First-principles data

formula	symmetry	theory	E_form [eV/atom]
Sn2CrKO6	P63/mcm	r2SCAN	-1.99
AlCuLi4Se4	I-42m	HSE06	-1.08
CdMg5S6	P-3m1	r²SCANh	-1.54
Au2PbF8	I422	HSE06	-1.50